DFT results

r²SCAN predicts that V10Ru (C2/m) (+2% biaxial strain in the (001) plane) has a volume of 13.3 Å³/atom.